Calculated properties

compound & space group & system & functional & result \\
\hline
L12 MnNi3 & Pm-3m & (111) surface, 6.2 Å film & DFT-PBE & mean nearest-neighbour distance 2.491 Å; distance between the top and bottom atomic planes of the slab 4.221 Å; smallest interatomic separation 2.485 Å \\
BrPV & P6$_{3}$mc & 2D form, 2 ML & PBE+D3(BJ) & mean nearest-neighbour distance 2.424 Å; vertical height h between the lowest and highest atoms 9.040 Å; mean layer spacing 5.901 Å \\
BeCo & Pm-3m & (110) surface, 7.3 Å film & DFT-PBE & mean nearest-neighbour distance 2.237 Å; distance between the top and bottom atomic planes of the slab 5.619 Å; smallest interatomic separation 2.231 Å \\
Al & - & (110) film, about 10 Å thick, with Ni for the outermost Al & DFT-PBEsol & mean nearest-neighbour distance 2.404 Å; vertical height h between the lowest and highest atoms 7.244 Å; distance from a substituent to the closest unsubstituted atom of the slab 2.258 Å \\
ScAlN2 & P3m1 & (11-20) surface, 10.0 Å film & DFT-PBEsol & mean nearest-neighbour distance 1.905 Å; distance between the top and bottom atomic planes of the slab 8.590 Å; smallest interatomic separation 1.811 Å \\
CdO & - & (001) film, about 12 Å thick, with Zn for the outermost Cd & DFT-PBEsol & mean nearest-neighbour distance 2.181 Å; vertical height h between the lowest and highest atoms 9.140 Å; distance from a substituent to the closest unsubstituted atom of the slab 2.050 Å \\
ordered Na$_{0.75}$Li$_{0.25}$S(11$\bar{2}$0) surface & P$\bar{6}$m2 & 4.3-Å-thick slab & DFT-PBEsol & mean nearest-neighbour distance 2.377 Å; distance between the top and bottom atomic planes of the slab 2.521 Å; smallest interatomic separation 2.147 Å \\
AsGaHfNi$_{2}$(100) surface & I4mm & 7.6-Å-thick slab & DFT-PBE & mean nearest-neighbour distance 2.380 Å; distance between the top and bottom atomic planes of the slab 6.353 Å; smallest interatomic separation 2.284 Å \\